Computed values

Cs4P2Se9 [C2/c] by phonons at Γ and the response to a field (r2SCAN+rVV10) -> static relative permittivity supplied to AMSET 7.2, effective polar phonon frequency in energy units 10 meV
MgCd3Se4 [P-43m] by phonons at Γ and the response to a field (r2SCAN+rVV10) -> static relative permittivity supplied to AMSET 8.8, effective polar phonon frequency in energy units 26 meV
ZnSc2Se4 spinel, temperature: 600, carriers: electrons, doping: 19 by phonons at Γ and the response to a field (r2SCAN+rVV10) -> static relative permittivity supplied to AMSET 16.2, effective polar phonon frequency in energy units 33 meV
BiSbTeSe2 [R3m] by phonons at Γ and the response to a field (r2SCAN+rVV10) -> static relative permittivity supplied to AMSET 76.5, effective polar phonon frequency in energy units 20 meV
Cu2ZnGeSe2S2 [C2] by phonons at Γ and the response to a field (r2SCAN) -> static relative permittivity supplied to AMSET 12.1, effective polar phonon frequency in energy units 31 meV
KAgZrTe3 [P21/m] by phonons at Γ and the response to a field (r2SCAN+rVV10) -> static relative permittivity supplied to AMSET 20.2, effective polar phonon frequency in energy units 20 meV
Li2MgHfS4 [C2/m], temperature: 600, bands: hse06, carriers: electrons, doping: 19 by phonons at Γ and the response to a field (r2SCAN+rVV10) -> static relative permittivity supplied to AMSET 20.6, effective polar phonon frequency in energy units 45 meV
CaMgS2 [R-3m] by phonons at Γ and the response to a field (r2SCAN) -> static relative permittivity supplied to AMSET 12.7, effective polar phonon frequency in energy units 47 meV
K2ThS3 [C2/m], temperature: 600, carriers: electrons, doping: 19 by phonons at Γ and the response to a field (r2SCAN+rVV10) -> static relative permittivity supplied to AMSET 9.9, effective polar phonon frequency in energy units 34 meV
TlBiS2 [R-3m] by phonons at Γ and the response to a field (r2SCAN) -> static relative permittivity supplied to AMSET 105.5, effective polar phonon frequency in energy units 25 meV
Mg2CdO3 [P-3m1] by phonons at Γ and the response to a field (r2SCAN) -> static relative permittivity supplied to AMSET 13.0, effective polar phonon frequency in energy units 73 meV
Mg2Si2AsP3 [C2] by phonons at Γ and the response to a field (r2SCAN) -> static relative permittivity supplied to AMSET 10.3, effective polar phonon frequency in energy units 52 meV
AgInTeSe [Cc], temperature: 300, bands: hse06, carriers: holes, doping: 19 by phonons at Γ and the response to a field (r2SCAN+rVV10) -> static relative permittivity supplied to AMSET 11.9, effective polar phonon frequency in energy units 21 meV
Li2SnS3 [Cc] by phonons at Γ and the response to a field (r2SCAN) -> static relative permittivity supplied to AMSET 7.5, effective polar phonon frequency in energy units 38 meV
Sr3Al2O6 [I4/mmm] by phonons at Γ and the response to a field (r2SCAN) -> static relative permittivity supplied to AMSET 12.3, effective polar phonon frequency in energy units 66 meV
CaZn2Te3 [Cc] by phonons at Γ and the response to a field (r2SCAN+rVV10) -> static relative permittivity supplied to AMSET 9.4, effective polar phonon frequency in energy units 24 meV
CaPo [Fm-3m], temperature: 300, bands: hse06, carriers: holes, doping: 19 by phonons at Γ and the response to a field (r2SCAN) -> static relative permittivity supplied to AMSET 12.7, effective polar phonon frequency in energy units 24 meV
YNbNi2Sn2 [R3m] by phonons at Γ and the response to a field (r2SCAN) -> static relative permittivity supplied to AMSET 26.7, effective polar phonon frequency in energy units 28 meV
Ga4GeSb2S [I-42m] by phonons at Γ and the response to a field (r2SCAN+rVV10) -> static relative permittivity supplied to AMSET 17.4, effective polar phonon frequency in energy units 32 meV
Mg3SeS2 [P-3m1], temperature: 600, bands: hse06, carriers: holes, doping: 19 by phonons at Γ and the response to a field (r2SCAN) -> static relative permittivity supplied to AMSET 15.5, effective polar phonon frequency in energy units 46 meV
chalcopyrite CuAlS2 [I-42d] by phonons at Γ and the response to a field (r2SCAN+rVV10) -> static relative permittivity supplied to AMSET 7.9, effective polar phonon frequency in energy units 54 meV
Ga2SiSe [I-42d] by phonons at Γ and the response to a field (r2SCAN) -> static relative permittivity supplied to AMSET 14.3, effective polar phonon frequency in energy units 27 meV
alpha-Mg2V2O7 by phonons at Γ and the response to a field (r2SCAN) -> static relative permittivity supplied to AMSET 8.3, effective polar phonon frequency in energy units 75 meV
BaInGeH [P3m1] by phonons at Γ and the response to a field (r2SCAN) -> static relative permittivity supplied to AMSET 22.9, effective polar phonon frequency in energy units 28 meV